Calculated properties

## gas-phase reaction AlH2(CH3CH(CH3)O) → AlH2 + CH3CH(CH3)O
r2SCAN-D4//PBE0-D3(BJ) results
remark: not checked against measurements
ΔH_298K of reaction: 459.8 kJ mol⁻¹